Compound; Symmetry; System; Theory; E_vac − E_F [eV]
iron cobalt germanide Fe2CoGe; Pmmn, orthorhombic; (011) surface plane; r2SCAN meta-GGA; 4.3
C15 Laves phase CeIr2 (111); -; -; r2SCAN meta-GGA; 3.1
intermetallic Y5Pb3 (0001); P63/mcm, hexagonal; -; r2SCAN meta-GGA; 2.7
intermetallic Hf2NiAl3 (11-20); P63/mmc, hexagonal; -; r2SCAN meta-GGA; 4.3
intermetallic TcFe12 (3-1-21); R-3, rhombohedral; -; r2SCAN meta-GGA; 4.0
intermetallic Co4Rh (10-3); P21/m, monoclinic; -; r2SCAN meta-GGA; 4.7
beta-Mg17Al12 (100); -; -; r2SCAN meta-GGA; 4.0
platinum germanide Pt3Ge2; Cmcm, orthorhombic; (111) surface plane; DFT (PBEsol); 5.0